Simulation summary

LAK on r2SCAN geometries run on a-InGaZnO4 obtained at a quenching rate of 3 K ps⁻¹, O atom (bonded to 2 In and 2 Zn; 3.80 Å from the defect) at an O vacancy holding two H (charge +2; as one H on metal and a hydroxyl; the missing O was bonded to 2 In, 1 Ga and 1 Zn; nearest metals Ga at 1.9 Å, Zn at 2.1 Å, In at 2.3 Å, In at 2.5 Å and Zn at 3.3 Å) (remark: such values missed their lab check; a learned potential made the glass) finished: oxygen-17 quadrupolar coupling C_Q = -2.79 MHz
r2SCAN+rVV10 run on trifluoroacetylacetone (enol) adsorbed on α-cristobalite SiO2(101) with 4.9 single silanols per nm², intact molecule, surface coverage 0.61 nm^-2 finished: smallest H-acceptor separation among surface-donated O-H···O hydrogen bonds = 1.76 Å, maximum adsorption-induced C–O bond length change = 0.012 Å, largest change in d(C–C) from the free to the adsorbed molecule = -0.011 Å